DFT results

r2SCAN+rVV10 run on RbNaCeBr6 (P-31c, no. 163) finished: Bader volume averaged over Rb sites = 29.5 Å^3, Bader volume averaged over Na sites = 9.5 Å^3, Bader volume averaged over Ce sites = 18.8 Å^3, Bader volume averaged over Br sites = 44.5 Å^3
DFT (r2SCAN) run on YNi2IrB (P4/mmm) finished: Bader volume averaged over Y sites = 13.2 Å^3, Bader volume averaged over Ni sites = 13.3 Å^3, Bader volume averaged over Ir sites = 20.5 Å^3, Bader volume averaged over B sites = 7.5 Å^3
DFT (r2SCAN) run on RaTeO3 (P21/m) finished: Bader volume averaged over Ra sites = 28.5 Å^3, Bader volume averaged over Te sites = 19.2 Å^3, Bader volume averaged over O sites = 17.5 Å^3
r2SCAN+rVV10 run on C8H12MgN2O8 (P2_1/c, no. 14) finished: Bader volume averaged over N sites = 10.5 Å^3, Bader volume averaged over H sites = 3.9 Å^3, Bader volume averaged over Mg sites = 4.6 Å^3, Bader volume averaged over C sites = 6.2 Å^3, Bader volume averaged over O sites = 15.9 Å^3
DFT (r2SCAN) run on BaRh3GeB (Cmcm, no. 63) finished: Bader volume averaged over Ba sites = 23.5 Å^3, Bader volume averaged over Rh sites = 19.8 Å^3, Bader volume averaged over Ge sites = 17.1 Å^3, Bader volume averaged over B sites = 7.5 Å^3
r2SCAN+rVV10 run on C15H16BrNO4 (P2_1, no. 4) finished: Bader volume averaged over C sites = 8.6 Å^3, Bader volume averaged over H sites = 6.2 Å^3, Bader volume averaged over O sites = 16.9 Å^3, Bader volume averaged over N sites = 11.3 Å^3, Bader volume averaged over Br sites = 37.9 Å^3
DFT (r2SCAN) run on V12FeSi3 (Pmmm) finished: Bader volume averaged over V sites = 11.2 Å^3, Bader volume averaged over Fe sites = 15.9 Å^3, Bader volume averaged over Si sites = 17.5 Å^3
DFT (r2SCAN) run on NbCoRuZn (F-43m, no. 216) finished: Bader volume averaged over Nb sites = 12.8 Å^3, Bader volume averaged over Co sites = 13.0 Å^3, Bader volume averaged over Ru sites = 17.5 Å^3, Bader volume averaged over Zn sites = 11.5 Å^3
DFT (r2SCAN) run on Ba2MgSn (Fm-3m, no. 225) finished: Bader volume averaged over Ba sites = 32.3 Å^3, Bader volume averaged over Mg sites = 36.1 Å^3, Bader volume averaged over Sn sites = 55.3 Å^3
DFT (r2SCAN) run on Ga3O3N (P-6) finished: Bader volume averaged over Ga sites = 9.1 Å^3, Bader volume averaged over O sites = 14.8 Å^3, Bader volume averaged over N sites = 17.1 Å^3
r2SCAN+rVV10 run on RbLiIn2I8 (P-3, no. 147) finished: Bader volume averaged over Rb sites = 35.0 Å^3, Bader volume averaged over Li sites = 4.1 Å^3, Bader volume averaged over In sites = 21.7 Å^3, Bader volume averaged over I sites = 51.0 Å^3
r2SCAN+U+rVV10 run on CoSnF6·6H2O (P-1, no. 2) finished: Bader volume averaged over Co sites = 9.2 Å^3, Bader volume averaged over Sn sites = 9.3 Å^3, Bader volume averaged over O sites = 18.4 Å^3, Bader volume averaged over H sites = 1.8 Å^3, Bader volume averaged over F sites = 16.8 Å^3